beta-trisilicon tetranitride, Si_N–Si_N pair, charge -1, spin 1/2, on the N site with 3 Si at a mean 1.73 Å and the N site with 3 Si at a mean 1.73 Å, about C1 symmetry, nucleus: Si with 4 Si at 2.17 to 2.25 Å, part of the defect, 3.31 Å from the atom with the most spin by HSE06 (remark: this charge is never the stable one; the isotropic part lacks core polarization) → ²⁹Si A-tensor principal component of least magnitude 2.85 MHz, ²⁹Si A-tensor principal component of second-largest magnitude 3.61 MHz, largest-magnitude principal value of the ²⁹Si hyperfine tensor 4.15 MHz
4H-carborundum [P6_3mc, #186], F_i–S_C pair, 4H polytype, charge 0, spin 1/2, on the hexagonal site of C, about Cs symmetry, nucleus: Si with 3 C at 1.84 to 1.85 Å and 1 S at 2.16 Å, with the most spin by HSE06 (remark: probably depends on the cell's size; the isotropic part lacks core polarization) → ²⁹Si A-tensor principal component of least magnitude -20.7 MHz, ²⁹Si A-tensor principal component of second-largest magnitude -20.9 MHz, largest-magnitude principal value of the ²⁹Si hyperfine tensor -83.4 MHz